Computed values

single Mo atom adsorbed at the B step edge (triangular microfacet) of Ti(0001) by GGA-PBEsol (remark: the adatom is metastable, as it's lower once it enters or rearranges the surface; the program warned about an electronic state) → distance to the nearest Ti atom at the step's foot 2.34 Å, Hirshfeld spin moment, absolute value, at the step's foot 0.00 μ_B